Compound, Symmetry, Theory, Lattice parameter a [Å], Unit-cell edge length c [Å], ρ_calc [g/cm³], Average nearest-neighbor distance [Å], min. internuclear distance [Å]
Ru2Co, "P-3m1, trigonal", PBEsol, 2.619, 6.281, 11.62, 2.556, 2.556